{"compound": "M-yttrium tantalate", "system": "F_O defect, site 8f at 0.16 0.29 0.66", "method": "r2SCAN with HSE06 band edges", "zero phonon line (hole capture at charge 0) [eV]": 4.40, "relaxation energy (hole capture at charge 0) [eV]": 1.03, "mean phonon energy (hole capture at charge 0) [meV]": 74, "lower bound on the Huang Rhys factor (hole capture at charge 0)": 13.9, "classical barrier to nonradiative capture (hole capture at charge 0) [eV]": 2.74, "emission peak if radiative (hole capture at charge 0) [eV]": 3.36}
{"compound": "Mg4MnO5", "space_group": "C2/m", "system": "(201) surface, ending in half a plane of O over Mg and O, from the bulk band edges", "method": "r2SCAN+U", "ionization energy [eV]": 4.17}
{"compound": "ZnAlSbTe (11-20)", "space_group": "R3m", "system": "terminated by ZnAlSbTe over ZnAlSbTe, from the bulk band edges", "method": "r2SCAN+rVV10", "ionization energy [eV]": 5.15}
{"compound": "mu-Mo6Fe7 (0001)", "system": "terminated by Mo over Fe", "method": "DFT-r2SCAN", "work function [eV]": 4.46}
{"compound": "Hf0.633Zr0.367S3", "space_group": "P21/m", "system": "chemically disordered alloy", "method": "r2SCAN+rVV10", "mean nearest neighbour distances (Hf–S) [Å]": 2.62, "mean nearest neighbour distances (Zr–S) [Å]": 2.64}
{"compound": "magnesium pyroborate (Mg2B2O5)", "space_group": "P-1", "system": "neutral V_B defect, site 2i at 0.16 0.12 0.83, B-rich", "method": "DFT-r2SCAN", "unrelaxed formation energy [eV]": 11.37, "change of net moment [μB]": 1}
{"compound": "CrVO4-type thallium(III) phosphate", "system": "neutral V_P defect, P-rich", "method": "DFT-r2SCAN", "formation energy [eV]": 11.91}
{"compound": "SrCuScSe3", "space_group": "P21/m", "system": "Li_Sr defect", "method": "DFT-HSE06", "transition level above valence band (0/-1) [eV]": 0.04, "transition level below conduction band (0/-1) [eV]": 1.26}
{"compound": "zinc-blende ZnTe", "system": "diffusion of interstitial Sb, -1 charge state", "method": "RPA+ on r2SCAN's orbitals", "remark": "The final single points moved r2SCAN's barrier by +0.14 eV, so it depends on the k-points, or on which electronic state a run finds; this method missed its lab check", "migration barrier (in all three dimensions) [eV]": 0.49}
{"compound": "Sr3Ga4 (013)", "space_group": "Immm", "system": "terminated by Sr over Ga", "method": "DFT-r2SCAN", "outer atoms move out from slab middle (Sr) [Å]": -0.18}
{"compound": "cadmium telluride (CdTe)", "space_group": "P6422", "system": "F_Te defect", "method": "DFT-HSE06", "transition level above valence band (+1/0) [eV]": 0.92, "transition level below conduction band (+1/0) [eV]": 0.00, "experiment": "CdTe (F-43m): defect level below the conduction band 13.71 meV, or 0.01371 eV (for F, donor, Te site, tentative assignment, photoluminescence)"}
{"compound": "Co2AlSi", "space_group": "Fm-3m", "system": "(110) surface, ending in Co2AlSi over Co2AlSi", "method": "DFT-r2SCAN", "surface energy [J/m²]": 1.95}